Calculated properties

Task: estimate the rev-vdW-DF2//r2SCAN+rVV10 result for the reaction 1/2 H2(g) → H(surface) on Si0.5Ge0.5(100) p(2×2) buckled-dimer surface with 6.5 H atoms nm⁻² adsorbed on the initially clean surface (surface area of 1.23 nm² per cell) (remark: r2SCAN+rVV10 missed its lab check on metals; one random arrangement of the alloy).
Answer: integral reaction energy at this coverage, averaged from zero coverage -0.67 eV and mean reaction energy between 4.9 nm⁻² and this coverage -0.71 eV

Task: estimate the RPBE//r2SCAN+rVV10 result for the reaction 1/2 F2(g) → F(surface) on F/ZrN(100) with 14.3 F atoms nm⁻² adsorbed on the originally clean surface (surface area of 0.84 nm² per cell) (remark: not checked against measurements; a rebuilt layer, which a real surface needn't reach; the slab may be too thin).
Answer: integral reaction energy at this coverage, averaged from zero coverage -4.12 eV and mean reaction energy between 9.5 nm⁻² and this coverage -3.59 eV

Task: estimate the rev-vdW-DF2//r2SCAN+rVV10 result for the reaction 1/2 F2(g) → F(surface) on F-adsorbed Au(100) (θ = 23.8 F/nm², initially adsorbate-free surface) (surface area of 1.34 nm² per cell) (remark: r2SCAN+rVV10 missed its lab check; a rebuilt layer, which a real surface needn't reach).
Answer: integral reaction energy at this coverage, averaged from zero coverage -1.57 eV and mean reaction energy between 17.8 nm⁻² and this coverage -1.40 eV

Q: What does rev-vdW-DF2//r2SCAN+rVV10 give for the reaction HBr(g) → HBr(surface, split or whole) on HBr adsorbed on clean Si(100)-p(2×2) with tilted dimers, 6.8 molecules nm⁻² (surface area of 1.18 nm² per cell) (remark: r2SCAN+rVV10 missed its lab check on metals; a rebuilt layer, which a real surface needn't reach)?
A: The integral reaction energy at this coverage, averaged from zero coverage is -1.78 eV and the mean reaction energy between 5.1 nm⁻² and this coverage is -0.69 eV.

Q: What does HSE06//r2SCAN+rVV10 give for the reaction H(surface) + 1/2 Cl2(g) → Cl(surface) + 1/2 H2(g) on Ge(110):H (one H per top Ge atom) after 4.4 nm⁻² of the H is displaced by Cl (surface area of 1.36 nm² per cell) (remark: r2SCAN+rVV10 missed its lab check on metals)?
A: The integral reaction energy at this coverage, averaged from zero coverage is -1.43 eV.

Q: What does r2SCAN+rVV10 give for the reaction O(surface) + 2 HF(g) → 2 F(surface) + H2O(g) on pristine monoclinic WO3(001) slab after swapping 3.7 O atoms per nm² for 2 F atoms each (surface area of 1.08 nm² per cell) (remark: not checked against measurements; a rebuilt layer, which a real surface needn't reach)?
A: The integral reaction energy at this coverage, averaged from zero coverage is -1.02 eV and the mean reaction energy between 2.8 nm⁻² and this coverage is -1.20 eV.

Q: What does r2SCAN+rVV10 give for the reaction O(surface) + 1/2 S2(g) → S(surface) + 1/2 O2(g) on clean bixbyite Y2O3(111) with 6.2 O/nm² exchanged for S (surface area of 1.94 nm² per cell) (remark: not checked against measurements; a rebuilt layer, which a real surface needn't reach)?
A: The integral reaction energy at this coverage, averaged from zero coverage is 1.75 eV.

Task: estimate the rev-vdW-DF2//r2SCAN+rVV10 result for the reaction HI(g) → I(surface) + 1/2 H2(g) on initially bare Nb(110), after adsorbing 13.0 I per nm² (0.92 nm² cell) (remark: r2SCAN+rVV10 missed its lab check; a rebuilt layer, which a real surface needn't reach).
Answer: integral reaction energy at this coverage, averaged from zero coverage -1.57 eV